{"formula": "bare cubic TaN(100), distorted", "case": "surface Ta atom (bonded to 5 N, and to Si of the adsorbate; 0.6 Å below the adsorbate-free surface's top heavy atom) beside reacted SiMe3Cl (split into C3H9Si (on Ta) and Cl (on Ta)), coverage 0.65 per nm²", "xc": "r²SCAN ΔSCF on r²SCAN+rVV10 geometries", "remark": "its lab check passed, but had no case like this; the thin slab distorts; the surface is metastable, as it has a lower form; the slab is probably too thin, so it may be 0.4 eV off; other products may be lower", "binding energy offset of the tantalum 4f7/2 photoemission peak from the substrate's own peak [eV]": -0.33, "Ta 4f7/2 XPS shift due to initial-state effects, measured from the substrate's own peak [eV]": -0.45, "core-hole screening contribution to the Ta 4f7/2 BE shift relative to the substrate signal [eV]": 0.12}